DFT results

r2SCAN meta-GGA gives ZrSiSb2 (space group Amm2) a volumetric mass density of 6.749 g/cc, an average nearest-neighbor distance of 2.709 Å, a cell length a of 4.002 Å, a unit-cell edge length b of 4.097 Å, a unit-cell parameter c of 10.89 Å and an average Si-site bond length (7 nearest neighbors) of 2.812 Å. HSE06 hybrid DFT predicts that Mg3NiO4 (space group Pm-3m) (+3% uniaxial strain along [110]) has a volumetric mass density of 4.338 g/cc, an average nearest-neighbor distance of 2.078 Å, a shortest Mg nearest-neighbour distance of 2.078 Å, a longest Mg bond length in the first coordination shell of 2.123 Å and an average Poisson strain of -0.584 %.